Computed values

Q: What does r2SCAN give for strontium zirconium nitride (SrZrN2) [R-3m]?
A: The electronic contribution to the dielectric constant is 9.11.

Q: What does r2SCAN give for cesium gold phosphide (CsAuP) [Cmce]?
A: The electronic contribution to the dielectric constant is 6.68.